DFT results

Rh2Ge(100) surface (Pnma), thickness t = 8.1 Å
functional: HSE06
calculated energy gap: 0.00 eV